Simulation summary

Compound  Space group  Case  Functional  Net moment [μB/atom]
Tl5MnO4  Pmn2_1  -  PBE+U  0.4
Fe2IrNi5  I4/mmm  at 4 GPa  PBE+rVV10L  1.2